First-principles data

crystal & system & theory & result \\
\hline
initially clean Al(110) with 2.2 Cl atoms added per nm² & recoil ejection of Cl from the surface, outermost Cl atom with 1 Cl-Al bond to the surface, 5.266 eV recoil along the outward surface normal, 0.90 nm² cell, 0 K, single trajectory & r2SCAN molecular dynamics & F$_{restoring}$ on Cl at t = 9.96 fs 2.21 eV/Å; F$_{restoring}$ on Cl at t = 21.62 fs 1.89 eV/Å; F$_{restoring}$ on Cl at t = 35.15 fs 1.40 eV/Å; F$_{restoring}$ on Cl at t = 48.12 fs 1.02 eV/Å; F$_{restoring}$ on Cl at t = 65.86 fs 0.66 eV/Å; F$_{restoring}$ on Cl at t = 82.27 fs 0.44 eV/Å \\
hydroxylated α-Al2O3(0001), with 15.3 bridging OH per nm², then modified (added HCl: 0.7 per nm²) & recoil ejection of Cl from the surface, kick along the outward normal to the Cl atom, which has no covalent bonds to the surface and is outermost, 1.37 nm² cell at 0 K, one trajectory after a recoil of 6.084 eV & r2SCAN molecular dynamics & F$_{restoring}$ on Cl at t = 10.3 fs 1.41 eV/Å; F$_{restoring}$ on Cl at t = 19.3 fs 1.26 eV/Å; F$_{restoring}$ on Cl at t = 28.3 fs 1.07 eV/Å; F$_{restoring}$ on Cl at t = 38.8 fs 0.85 eV/Å; F$_{restoring}$ on Cl at t = 50.8 fs 0.67 eV/Å \\